First-principles data

Within PBEsol, Si: the Si(001) surface with 1 Sb, 1 Si and 3 H added, structure b7fb82 is found to have an energy from the start of -0.27 eV.